Calculated properties

## shorted thin-film capacitor of wurtzite-structured Al0.67Sc0.33N(0001) with Rh-terminated RhAl(001) as top and bottom electrodes, 8 cation planes thick, ordered alloy with zigzag chains of the rarer cation, CsCl-type RhAl strained to fit the film, abrupt single-domain model, polarized from bottom to top, with one N moved from the film's outermost layer into the electrode at the top interface, one per 83 Å², neutral cell
PBEsol with a finer k-mesh on r2SCAN+rVV10 geometries results
remark: not checked against measurements; the electrode is strained by up to 5.3%
energy to transfer that N atom into the electrode: 4.12 eV

## a shorted capacitor of wurtzite Al0.67Sc0.33N (0001) between Rh(111) electrodes, 8 cation planes thick, ordered alloy with zigzag chains of the rarer cation, fcc Rh strained to fit the film, abrupt single-domain model, polarized from bottom to top, with one N moved from the film's outermost layer into the electrode at the bottom interface, one per 83 Å², neutral cell
LDA on r2SCAN+rVV10 geometries results
remark: not checked against measurements
energy to transfer that N atom into the electrode: 2.18 eV